Q: What does r²SCAN+U give for murdochite-type MnNi6O8 in Fm-3m, No. 225 (remark: the magnetic order is undecided)?
A: The net moment is 0.20 μB/atom.

Task: estimate the r²SCAN+rVV10 result for monoclinic V5Se8 in C2/m, No. 12.
Answer: net moment 0.69 μB/atom

Q: What does hybrid DFT (HSE06) give for orthorhombic In2FeLi3O6 in Fddd, No. 70?
A: The net moment is 0.00 μB/atom.

Q: What does r²SCAN+rVV10 give for hexagonal Ba3As2P in P-62m, No. 189?
A: The net moment is 0.00 μB/atom.

Task: estimate the PBE0 result for TiV2O4 in Fd-3m.
Answer: net moment 0.00 μB/atom

Task: estimate the r²SCAN+rVV10 result for tetragonal ZnHgMg2S4 in I-42m, No. 121.
Answer: net moment 0.00 μB/atom

Q: What does DFT (r2SCAN) give for triclinic BiEuSrBaO6 in P-1, No. 2?
A: The net moment is 0.60 μB/atom.

Task: estimate the DFT (r2SCAN) result for monoclinic RuThSi2 in P2_1/m, No. 11.
Answer: net moment 0.00 μB/atom